## MoSn₅Se₂ (No. 164)
r2SCAN+rVV10 results
cohesive energy: 3.78 eV/atom
states at Fermi level: 0.336 per eV per atom

## ordered Rb₀.₇₅Na₀.₂₅F (No. 166)
r²SCAN results
cohesive energy: 3.68 eV/atom

## SrLaOs2N4 (Amm2)
r²SCAN results
cohesive energy: 5.55 eV/atom

## CuZn₄P₃ (No. 8)
r²SCAN results
cohesive energy: 2.66 eV/atom
states at Fermi level: 0.008 per eV per atom

## In2HSe3I (Cm)
r2SCAN+rVV10 results
cohesive energy: 2.92 eV/atom

## KPt7(CN)15 (C2)
r²SCAN results
cohesive energy: 5.81 eV/atom

## HgSn5 (P6/mmm)
r²SCAN results
cohesive energy: 2.67 eV/atom
states at Fermi level: 0.435 per eV per atom

## NbPtAg (No. 216)
r²SCAN results
cohesive energy: 4.91 eV/atom